polar orthorhombic (Pca21) HfO$_2$ with Mg on 6.25% of the cation sites and compensating vacancies on 3.12% of the O sites ((001) film, +2% epitaxial strain, one Hf$_{30}$Mg$_2$O$_{62}$ SQS supercell) was studied in PBEsol (remark: not checked against measurements), where its direction-averaged clamped-strain static permittivity equals 24.0, its static relative permittivity ε$_r$ along the film normal at constant strain equals 24.6, its orientationally averaged ε$_∞$ equals 4.97, its low-frequency dielectric constant along [100], the long axis, at constant strain equals 21.0, its κ along b (static, fixed strain) equals 26.5 and its static dielectric constant parallel to the polarization axis c at constant strain equals 24.6.
the reaction Rh(acac)3(g) + 9 O2(g) → Rh(s) + 9 CO2(g) + 6 CO(g) + 21/2 H2(g) (acac: acetylacetonate) was studied in rev-vdW-DF2 (remark: this method missed its lab check, putting depositions too far uphill), where its E$_{elec}$(products) − E$_{elec}$(reactants) equals -26.01 eV, its reaction free energy at 200 °C with each gas at 1 bar equals -38.12 eV, its reaction free energy at 300 °C with each gas at 1 bar equals -40.17 eV and its reaction free energy at 400 °C with each gas at 1 bar equals -42.25 eV.
Within rev-vdW-DF2, BC* → B* + C* on the Mo(110) surface is found to have a d$_{TS}$(B-C), breaking bond of 2.29 angstrom, a magnitude of the imaginary frequency at the transition state in the rigid-slab approximation of 255 cm⁻¹, a q$_{ads}$(TS), net Bader charge of -1.53 e and a ZPE correction to E$_a$,fwd of -0.07 eV.
Within rev-vdW-DF2, SiCl$_2$F* dissociation to SiClF* + Cl* on Si-terminated IrSi(011) (cell axes ordered b < a < c) is found to have a d$_{TS}$(Si-Cl), breaking bond of 2.43 angstrom, a magnitude of the imaginary frequency at the transition state in the rigid-slab approximation of 44 cm⁻¹, a q$_{ads}$(TS), net Bader charge of 0.04 e and a ZPE correction to E$_a$,fwd of -0.01 eV.
wurtzite Al0.67Sc0.33N with B on 16.7% of the cation sites ((0001) film at -1% biaxial strain, one quasi-random Al24Sc16B8N48 cell, lowest unconstrained path found for polarization reversal in 48 formula units) was studied in r2SCAN (remark: not checked against measurements), where its polarisation switching barrier equals 48.2 meV per formula unit.
Within ωB97M-V//PBE0-D3(BJ) in PySCF, the gas-phase reaction CH4 → CH3 + H is found to have a reaction enthalpy Δ$_r$H at T = 298 K of 439.0 kJ mol⁻¹.
Within transition-state theory on optB88-vdW//r2SCAN+rVV10, MoO2Cl2 adsorbed on a full inhibitor layer of (dimethylamino)trimethylsilane (bound by SiMe3(NMe2) + H* → SiC3H9* + C2H7N; 3.4 per nm²) on amorphous TiO$_2$ with 4.1 OH per 100 Å² of surface (A = 1.46 nm², P = 10 Pa) (remark: not checked against measurements; one patch of a glass that a learned potential made; with estimated vibrations) is found to have a log10 of the fractional coverage of physisorbed or chemisorbed intact molecules in equilibrium with the gas at 400 °C, not counting reactions of -8.8.
Within HSE06 ΔSCF, the mean line of the regular O atoms inside the amorphous Al2O3 in a stack of Al$_2$O$_3$ on In$_{0.5}$Ga$_{0.5}$As(001) (cation-term.) (remark: one small model of the interface; the alloy is an ordered stand-in) is found to have an O 1s core-level energy below the In$_{0.5}$Ga$_{0.5}$As valence band maximum, with one-point calibration to experiment of 530.66 eV.
Within LC-ωPBE, a silicon dangling bond with back bonds to two silicon atoms and one oxygen atom near the interface of HfO$_2$/nitrided SiO$_2$ on (001) silicon (0.4 Å into the Si from interface 4, the lower (001) face of Si against SiO2, total charge 0, reaction: Si• + H2 → Si-H + H) (remark: one path at one site in one model; the released atom ends up bonded, not free; more than one step, with one saddle converged; the same calculation in HSE06 missed its lab check) is found to have a ΔE$_{TS}$ vs. DB⁰ + H$_2$(g) of 0.95 eV.
Sr2Rh5B4 (space group Fmmm) (r2SCAN structure, axes a < b < c) was studied in HSE06 + Boltzmann transport with a constant relaxation time (remark: the same calculation in r2SCAN missed its lab check on Hall coefficients for a constant mean free path), where its 295 K ordinary Hall coeff. (low field, B along a, − for electrons, + for holes) equals 3.32 ×10⁻¹⁰ m³/C, its ordinary R$_H$ at 295 K (H ∥ b, low-field limit, negative if electron-like) equals 9.67 ×10⁻¹⁰ m³/C, its R$_H$ (ordinary, B → 0, B ∥ c, T = 295 K, negative if electron-like) equals 7.04 ×10⁻¹⁰ m³/C and its direction-averaged initial slope dρ_H/dB of the ordinary Hall resistivity at 295 K (negative if electron-like) equals 6.67 ×10⁻¹⁰ m³/C.
Zr-site Fe in baddeleyite (ZrO$_2$) (charge +1, spin 5/2, about C1 symmetry, nucleus: O with 1 Fe at 1.97 Å and 3 Zr at 2.21 to 2.36 Å, 1.97 Å from the atom with the most spin) was studied in r2SCAN on HSE06 geometries, where its ¹⁷O C$_Q$ equals -3.78 MHz and its net unpaired spin inside the atomic Voronoi polyhedron equals 0.026 electrons.
The reaction NH3(g) → NH2* + H* (dissociative adsorption; NH2 goes to the Si atom and H to the Ge atom) at the two atoms of one dimer (bare Si and bare Ge) on otherwise H-covered Si(001)-2×1 (2.36 nm² cell) was studied in transition-state theory on rev-vdW-DF2//r2SCAN+rVV10 (remark: r2SCAN+rVV10 missed its lab check on barriers), where its log k (base 10, s⁻¹) referenced to the adsorbed state, T = 1000 °C equals 9.6.
Within ωB97M-V//ωB97X-D3(BJ), the Mg⁺ + OH + 2e⁻ product channel in the electron ionization of gas-phase Mg(OH) (remark: not checked against measurements) is found to have a thermochemical reaction threshold ΔE(0 K) of 10.54 eV.
Within PBEsol, polar orthorhombic (Pca21) ZrO2 with Te on 3.12% of the cation sites (stress-free, one quasi-random Zr31TeO64 cell) (remark: not checked against measurements) is found to have a unit-cell dimension a of 5.267 angstrom, a lattice constant b of 5.058 angstrom and a c lattice parameter of 5.076 angstrom.
Within r2SCAN ΔSCF on r2SCAN+rVV10 geometries, a Cl atom (in Cl4Mo; bonded to Mo; one of 2 alike) of the adsorbed product of the step MoCl5 → MoCl4* + Cl* on bare Al(111) slab (adsorbed at an areal density of 0.91/nm²) (remark: its lab check passed, but had no case like this; the product may have lower forms) is found to have a Cl 2p3/2 binding energy (referenced to the Fermi level, calibrated to one measured line) of 198.04 eV.
the reaction CH2CHCHCCH2* → CH2CCHCCH2* + H* on Ni/Si-terminated NiSi(010) (axes b < a < c) was studied in harmonic transition-state theory on rev-vdW-DF2 (remark: this method missed its lab check on barriers; only an estimate, as no saddle converged), where its log10 of the forward rate constant in s⁻¹ at 200 °C equals 3.7, its log10 of the forward rate constant in s⁻¹ at 300 °C equals 5.4, its log10 of the forward rate constant in s⁻¹ at 400 °C equals 6.5, its log10 k$_b$ (s⁻¹ per site, unit coverages) at 300 °C equals 4.8 and its log10 of the reactive sticking coefficient at 300 °C equals 0.0.